- 4H-SiC:S (P63mc, 1.56% of C sites, [S] = 7.6×10²⁰ cm⁻³), periodic array of neutral dopants, site beside 4 Si (hexagonal), at the undoped r2SCAN lattice, site symmetry m: r2SCAN meta-GGA (remark: not checked against measurements; another form is close in energy, and other methods may prefer it) lattice strain along c if the cell were freed 0.266 %, lattice strain perpendicular to c if the cell were freed 0.292 %, linear lattice strain per dopant density 3.75 Å³, calculated change in the band gap from the dopants' lattice strain alone 0.002 eV